{"formula": "shorted metal-ferroelectric-metal structure of Pca2_1 Hf₀.₅Zr₀.₅O₂(001) with W(110) as top and bottom electrodes", "case": "8 cation planes thick, ordered alloy, bcc W strained to fit the film, single domain, polarization counted from cubic fluorite, with Ge in place of all the outermost cations at its top interface, at the top electrode", "xc": "LDA on r²SCAN+rVV10 geometries", "remark": "the same calculation in r2SCAN+rVV10 missed its lab check; an interface reacted; includes any change in the interface's bonding", "change in the electron barrier on polarization switching (pointing away from the electrode minus toward it) [eV]": 1.21}
{"formula": "short-circuited TiN(111)/Al₀.₆₇Sc₀.₃₃N(0001)/TiN(111) capacitor with a wurtzite film and Ti-terminated electrodes", "case": "8 cation planes thick, ordered alloy with zigzag chains of the rarer cation, rock-salt TiN strained to fit the film, single domain, with Si in place of all the outermost cations at its top interface, at the top electrode", "xc": "LDA on r²SCAN+rVV10 geometries", "remark": "the same calculation in r2SCAN+rVV10 missed its lab check; the electrode is strained by up to 5.6%; an interface reacted; carriers spilled into the film in r2SCAN+rVV10, so barriers and fields reflect a pinned band edge, not the interface; includes any change in the interface's bonding", "change in the electron barrier on polarization switching (pointing away from the electrode minus toward it) [eV]": -2.02}
{"formula": "(001)-oriented polar orthorhombic Hf₀.₅Zr₀.₅O₂ (space group Pca2_1) between short-circuited titanium-terminated TiN(111) electrodes", "case": "8 cation planes thick, ordered alloy, rock-salt TiN strained to fit the film, abrupt single-domain model, polarization counted from cubic fluorite, with 1/2 O added for each outermost cation at its top interface, at the bottom electrode", "xc": "PBEsol on r²SCAN+rVV10 geometries", "remark": "the same calculation in r2SCAN+rVV10 missed its lab check; electrons in the film probably pin an interface's barrier; includes any change in the interface's bonding", "change in the electron barrier on polarization switching (pointing away from the electrode minus toward it) [eV]": 0.39}